Simulation summary

crystal  case  theory  remark  ¹⁷O quadrupolar coupling constant C_Q [MHz]
a-InGaZnO (In:Ga:Zn = 5:1:6)  O atom (bonded to 1 In and 3 Zn; to 1 In and 2 Zn without the defect; 3.15 Å from the defect) at an O vacancy holding one H (charge -1; as H on metal; the missing O was bonded to 2 In and 2 Zn; nearest metals Zn at 1.8 Å, In at 1.9 Å, In at 1.9 Å, Zn at 2.5 Å and Zn at 3.1 Å)  LAK on r²SCAN geometries  such values missed their lab check; a learned potential made the glass; the structure isn't a minimum in HSE06; metals trap two of the electrons, and in HSE06 such forms are almost never as stable as charge +1  4.00